Y2Ni4GeSb3 (P-4m2) / DFT-r2SCAN / DOS within ~0.4 eV of EF: 0.461 states/eV per atom
Mg6ZnHgSe6Te2 (Cm) / DFT-HSE06 / electron effective mass: 0.18 m₀
In3GaSe3S, sheet / DFT (LDA) / valence band maximum below the vacuum level: 6.2 eV
hexagonal Y₆NiSiGe (P-6) / DFT-HSE06 / DOS within ~0.4 eV of EF: 0.928 states/eV per atom / highest phonon frequency at q = 0 for the cell used in the calculation: 234.2 cm^-1